Task: estimate the r2SCAN result for an isolated P solute atom in Ni₈Fe (I4/mmm) (remark: it replaces Fe).
Answer: heat of solution at saturation 0.87 eV and change of volume -1.7 Å³ per solute atom

Q: What does r2SCAN give for an isolated Cu solute atom in ditungsten nitride (P6₃/mmc) (remark: it replaces W)?
A: The heat of solution at saturation is 0.87 eV and the change of volume is -2.4 Å³ per solute atom.